First-principles data

When Ag3 In6 Sr2(10-10) (#189) (film thickness 21.9 Å) is calculated with HSE06 hybrid DFT (remark: doubtful: it includes the strain energy of another functional's geometry), the surface energy is 0.67 J/m2.
We ran r2SCAN+D3(BJ) on Hf3 S8 Ti1 (#166) and found that its hole mass (harmonic mean over directions) is 0.727 m_e.
When Ag4 Au5 In6 (#8) is calculated with HSEsol, the density of states within about 0.4 eV of the Fermi level is 0.310 states/eV per atom.
We ran r2SCAN meta-GGA on SrMgSc2Au4 (R-3m) and found that its density of states within about 0.4 eV of the Fermi level is 0.595 states/eV per atom.
We ran DFT-LDA on the (11-20) surface of Ta4C2N (R-3m) (7.8 Å film) and found that its work function is 3.69 eV.
We ran PET-OMat-S+D3(BJ) (machine-learned potential) on Hg4 Mg2 S2 Se3 Te1 (#1) and found that its formation energy is -0.50 eV/atom.
When a P dopant on a Se site (P_Se) (site 1 of 2) in Pb8 S5 Se3 (#10) (1/6 substitution) is calculated with HSE06 hybrid DFT (remark: doubtful: it includes the strain energy of another functional's geometry), the substitution energy is 2.17 eV.
When Ag6 Cs1 Rb1 Te4 (#12) is calculated with r2SCAN meta-GGA, the hole mass (harmonic mean over directions) is 0.546 m_e, the shear modulus (Hill average) is 6.84 GPa, the Young's modulus (Hill average) is 17.26 GPa, the energy of mixing from RbAg3Te2 and CsAg3Te2 in the P-3m1 structure is 1.010 meV/atom, the Poisson's ratio (Hill average) is 0.262 and the longitudinal speed of sound in a polycrystal is 2.055 km/s.